According to r²SCAN, a (110) film of WNi2 (about 11 Å thick ({111} on the underlying cubic axes), with Co for the outermost Ni) has a DOS near EF (about ±0.2 eV) of 0.750 states/eV per atom, a degree of spin polarisation around EF of -24.95 % and a largest atomic spin magnetic moment of 1.545 μB.
At the HSE06+D3(BJ) level, a neutral Cu interstitial in Hf2TiTe6 (R-3) (36-atom cell) shows a DOS near EF (about ±0.4 eV) of 0.280 states/eV per atom.
At the r²SCAN level, VGa3 (#139) shows an E_f of -0.2 eV atom⁻¹.
According to GGA-PBEsol, a neutral Sc vacancy (site 3 of 3) in Sc6InAlN8 (P-42m) (32-atom cell, from the pure elements) has a formation enthalpy of 10.7 eV.
At the PET-MAD-S 1.6 (machine-learned potential) level, a neutral Se vacancy (site 2 of 2) in Ge8SSe2Te5 (P1) (48-atom cell, from the pure elements) shows a formation enthalpy of 2.4 eV.
According to LDA+U+SOC, ScFe5 (#191) has a DOS near EF (about ±0.4 eV) of 1.145 states/eV per atom, a largest atomic spin magnetic moment of 1.727 μB and a maximum on-site orbital magnetic moment (absolute value) of 0.043 μB.
According to HSE06+D3(BJ), the point defect V_In⁰ (site 2 of 7) in In7GaSe4S4 (#1) (32-atom cell) has a calculated widest band gap in the vicinity of the Fermi level of 0.963 eV, a calculated gap between the highest occupied and lowest unoccupied levels of 0.000 eV and a largest atomic spin magnetic moment of 0.199 μB.
At the MACE-MPA-0 (machine-learned potential) level, the Sc4CP2 (010) surface (#55) (10.3 Å film) shows a surface energy σ of 1.5 J/m^2.
According to GGA-PBEsol, VMo4 (#12) has a DOS near EF (about ±0.2 eV) of 0.534 states/eV per atom.
At the HISS+SOC level, the MgLa2N2 (101) surface (#139) (10.8 Å film) (remark: doubtful: it includes the strain energy of another functional's geometry) shows a surface energy σ of 1.1 J/m^2.
According to GGA-PBEsol, the point defect Cd_i⁰ in Cd5ZnSTe5 (#25) (24-atom cell, from the pure elements) (remark: doubtful) has a formation enthalpy of 1.7 eV.
At the HSE level, a neutral Hg-on-Zn antisite (next to 2 S and 2 Se) in HgZn3SSe3 (P1) (32-atom cell) shows a mean outward relaxation of the nearest neighbours around the defect of 0.165 Å and a largest displacement of a host atom of 0.176 Å.